| Compound | Symmetry | Case | Functional | Remark | Result | experiment |
|---|---|---|---|---|---|---|
| hexagonal Hf2 N6 Nb1 Ta3 | P-6m2, hexagonal | Ti-on-Nb substitution (Ti<sub>Nb</sub>), 1 out of 4 | r2SCAN | doubtful: it includes the strain energy of another functional's geometry | substitution energy -1.01 eV | - |
| Zr2PtCu | - | (110) film, about 9 Å thick, with Li for the outermost Cu | PBEsol | - | density of states within about 0.2 eV of the Fermi level 1.245 states/eV per atom | - |
| 1T-HfS2 | P-3m1 | sheet, 2 layers | PBE0@PBE | - | ionization energy 7.26 eV | - |
| 3R-MoSe2 | R3m | - | r2SCAN+rVV10 | - | hole mass (harmonic mean over directions) 0.914 m_e | MoSe2 (phase not stated): hole mass = 0.75 m_e (monolayer, spin-resolved, heavier of two spin-split valence bands) |
| orthorhombic Al2 I2 P2 Zn1 | Fmm2, orthorhombic | two-dimensional crystal, 2 layers thick | HSE06 | doubtful: the k-points may have missed a band edge, or a crossing of bands | ionization energy 5.46 eV | - |
| orthorhombic ordered Zr<sub>0.5</sub>Ti<sub>0.5</sub>Si<sub>2</sub> | F222, orthorhombic | neutral Ti-on-Zr antisite (Ti<sub>Zr</sub>), supercell size: 36 atoms, reference: pure elements | PBE | - | formation energy -0.04 eV | - |
| cassiterite (SnO<sub>2</sub>) | - | (100) face, 9.7 Å slab | PBE | - | ionization energy 8.00 eV | SnO2 (P42/mnm): ionisation energy = 8.6 eV |
| β-NiH | - | - | PBEsol | - | formation energy -0.14 eV/atom | formation enthalpy = -4.4 kJ/mol |
| rhombohedral Bi1 Fe1 Mn1 O6 Sb1 | R3, rhombohedral | - | PBEsol | doubtful | density of states within about 0.4 eV of the Fermi level 0.351 states/eV per atom; spin polarisation near the Fermi level -91.13 % | - |
| BaSrHf2O6 | Cmmm | neutral O vacancy (site 2 of 2), 30-atom cell, from the pure elements | optB88-vdW | doubtful: it includes the strain energy of another functional's geometry | formation energy 7.36 eV | - |
| monoclinic Mo1 Nb1 S3 Se1 | Cm, monoclinic | two-dimensional crystal, 2 layers thick | LDA | doubtful | work function 6.21 eV | - |
| wurtzite ZnSe | P6<sub>3</sub>mc, hexagonal | (11-20) face, 8.1 Å slab | PBE | - | mean distance to the nearest neighbour 2.424 Å; distance between the film's outermost nuclei 6.398 Å; shortest distance between two atoms 2.402 Å | - |
| trigonal Mo1 Se1 Te3 W1 | P3m1, trigonal | neutral Te-site vacancy (V<sub>Te</sub>) (site 3 of 3), supercell size: 24 atoms | PBE0@PBE | - | computed gap between filled and empty levels 1.231 eV | - |
| CoSO4 | Cmcm | Cl substituting for O (1-fold site), 1 in 24 | r2SCAN | - | net spin moment of the cell 17 μB; largest spin moment on one atom 2.563 μB | - |
| corundum-type Cr<sub>2</sub>O<sub>3</sub> | - | Sn-on-Cr substitution (Sn<sub>Cr</sub>), 1 out of 16 | PBEsol | doubtful: the moment doesn't fit the electron count, so bands are partly filled on this k-mesh | net spin moment of the cell 2.962 μB; largest spin moment on one atom 2.210 μB | - |
| hexagonal As1 K1 Sn1 | P6<sub>3</sub>mc, hexagonal | (10-10) face, 10.7 Å slab | PBEsol | - | work function 3.10 eV | - |
| monoclinic H2 Li2 O5 Se1 | P2<sub>1</sub>, monoclinic | Hg-on-Li substitution (Hg<sub>Li</sub>) (site 1 of 2), doped with 25% mercury | mBJ | - | computed widest gap near the Fermi level 3.616 eV; computed gap between filled and empty levels 0.000 eV | - |
| rhombohedral ordered Cd<sub>0.5</sub>Zn<sub>0.5</sub>O | R3m, rhombohedral | (11-20) face, 6.7 Å slab | PBEsol | - | surface energy 0.76 J/m2 | - |
| zinc blende SnC | - | (110) face, H-capped slab of thickness 8.9 Å | PBEsol | - | distance between the film's outermost nuclei other than H 7.097 Å; shortest distance between two atoms other than H 2.155 Å | - |
| In3GaSbP3 | Amm2 | - | MACE-MPA-0 (machine-learned potential) | - | bulk modulus 62 GPa | - |
| tetragonal Ba1 Cd1 F1 P1 | P4/nmm, tetragonal | (100) face, 13.1 Å slab | PW91 | - | computed smallest direct gap 1.147 eV | - |
| cubic Al1 Sb1 | F-43m, cubic | (110) face, 8.8 Å slab | LDA | - | electron affinity 4.29 eV | electron affinity = 3.65 eV (single crystal, (110) face, photoelectric threshold minus gap) |
| Sr2TiNbO6 | I4/m | Ba substituting for Sr, 1 in 6 | PBEsol | - | density of states within about 0.4 eV of the Fermi level 0.209 states/eV per atom | - |
| TaTi3Si4 | Fmmm | - | PW91 | - | volume 15.1 Å³/atom | - |